Simulation summary

Sc4SnBiN2 (space group P-6m2), neutral Sc-on-Bi antisite, 32-atom cell by r2SCAN → mean outward displacement of first-shell atoms from the defect site 0.010 Å, maximum host-atom displacement 0.085 Å
Rh$_5$Sr$_2$Ge$_4$ (space group Fmmm, orthorhombic), neutral germanium on the rhodium site (Ge$_\text{Rh}$) (site 3 of 3), 33 atoms/cell by r2SCAN → mean outward displacement of first-shell atoms from the defect site 0.090 Å, maximum host-atom displacement 0.256 Å
Ti3NbPt12 (space group P4/mmm), neutral Ti vacancy (site 1 of 2), 32-atom cell by r2SCAN → mean outward displacement of first-shell atoms from the defect site -0.014 Å, maximum host-atom displacement 0.194 Å
BeHg3Zn2Te6 (space group Cm), neutral Zn vacancy (site 2 of 2), 36-atom cell by r2SCAN → mean outward displacement of first-shell atoms from the defect site -0.138 Å, maximum host-atom displacement 0.185 Å
TiGeO$_4$ (space group Cm, monoclinic), neutral vacant oxygen site (Va$_\text{O}$) (site 5 of 8), 36 atoms/cell by HSE06 → mean outward displacement of first-shell atoms from the defect site -0.018 Å, maximum host-atom displacement 0.560 Å
Al3MnY3Ge2 (space group P-62m), neutral Al vacancy, 27-atom cell by r2SCAN (remark: not the ground state) → mean outward displacement of first-shell atoms from the defect site 0.031 Å, maximum host-atom displacement 0.103 Å
VHf$_6$C$_7$ (space group C2/m, monoclinic), neutral vacant carbon site (Va$_\text{C}$) (site 2 of 4), 42 atoms/cell by r2SCAN → mean outward displacement of first-shell atoms from the defect site 0.098 Å, maximum host-atom displacement 0.103 Å
NiPdCo$_2$Te$_6$ (space group R3, rhombohedral), neutral vacant tellurium site (Va$_\text{Te}$) (site 2 of 2), 30 atoms/cell by PBEsol → mean outward displacement of first-shell atoms from the defect site 0.115 Å, maximum host-atom displacement 0.230 Å
Pt$_5$ZrAs (space group P4/mmm, tetragonal), neutral platinum on the zirconium site (Pt$_\text{Zr}$), 28 atoms/cell by r2SCAN → mean outward displacement of first-shell atoms from the defect site 0.001 Å, maximum host-atom displacement 0.015 Å
AlCo$_5$MoTa (space group Amm2, orthorhombic), neutral aluminum on the cobalt site (Al$_\text{Co}$) (site 3 of 3), 32 atoms/cell by r2SCAN → mean outward displacement of first-shell atoms from the defect site 0.041 Å, maximum host-atom displacement 0.163 Å
V$_4$C$_3$ (space group Cmmm, orthorhombic), neutral vacant carbon site (Va$_\text{C}$) (site 1 of 2), 28 atoms/cell by r2SCAN → mean outward displacement of first-shell atoms from the defect site 0.020 Å, maximum host-atom displacement 0.078 Å
AlB$_3$P$_4$ (space group R3m, rhombohedral), neutral vacant boron site (Va$_\text{B}$) (site 2 of 3), 32 atoms/cell by r2SCAN → mean outward displacement of first-shell atoms from the defect site 0.046 Å, maximum host-atom displacement 0.084 Å